First-principles data

DFT-r2SCAN predicts that In2BPSb2 in I-4m2 has a density of electronic states g(E) within roughly 0.2 eV on either side of the Fermi level of 0.046 states/eV per atom.
optB88-vdW predicts that ordered RbCl0.25Br0.75 in Pm-3m, no. 221 has a harmonic average of the effective mass of holes over crystal directions of 1.389 m0.
TM predicts that Cd3Hg3S2Se4 in P-3m1, no. 164 has a calculated energy gap of 0.00 eV.
DFT-r2SCAN gives Cd2HgSe3 in Imm2, no. 44 a lowest zone-centre optic mode frequency (negative when imaginary) of 25.74 1/cm, an average lattice thermal conductivity at 300 K of 1.416 W m⁻¹ K⁻¹ and an isotopically pure lattice thermal conductivity κ_pure at 300 K, averaged over x, y and z of 1.425 W m⁻¹ K⁻¹.
DFT-HSE06 gives InGaAlBAs4 in I-4, no. 82 a calculated energy gap of 1.62 eV.
DFT-r2SCAN gives ordered GeS0.5Se0.25Te0.25 in C2/m, no. 12 (remark: doubtful: the gap is so narrow that the bands may be inverted) a harmonic average of the effective mass of holes over crystal directions of 0.029 m0.
DFT-PBEsol predicts that ordered Cs0.5Rb0.5BiS2 in C2, no. 5 has a V/N of 34.6 Å³ per atom.
DFT-r2SCAN gives CsHgInCl6 in P312, no. 149 a lowest zone-centre optic mode frequency (negative when imaginary) of 37.43 1/cm, a mean electronic dielectric constant ε∞ of 2.732, a directionally averaged long-wavelength refractive index of 1.653 and a birefringence n∥ − n⊥ relative to the optic axis of -0.132.
MS1 predicts that NbZrCN in R3m has a calculated energy gap of 0.00 eV.
DFT-HSE06 gives Cr2Ta2C3 in C2/m, no. 12 (+2% biaxial strain in the (010) plane) a density of electronic states g(E) within roughly 0.2 eV on either side of the Fermi level of 0.275 states/eV per atom, an E(ε) − E(0) of 15.49 meV/atom and a half-trace of the in-plane stress tensor (compression negative) of 11.22 GPa.
DFT (LDA) gives Cu2CdSiSe2Te2 in Fmm2, no. 42 a bulk modulus B of 68 GPa.
rev-vdW-DF2 predicts that Cs3Ag2I in P4/mmm, no. 123 has a bulk modulus B of 10 GPa.
DFT-r2SCAN predicts that ordered Ba0.5Sr0.5ZnSn in P-3m1, no. 164 has a lowest zone-centre optic mode frequency (negative when imaginary) of 59.33 1/cm.
r2SCAN+rVV10 gives WRuCoNi in Pmmm, no. 47 (+3% biaxial strain in the (001) plane) a V/N of 12.7 Å³ per atom.
PET-OMAD-S (machine-learned potential) gives MoNi5 in Cmmm, no. 65 (at 2 GPa) a V/N of 11.0 Å³ per atom.
DFT (LDA) predicts that MgZnCdSe3 in P1, no. 1 has a V/N of 25.0 Å³ per atom.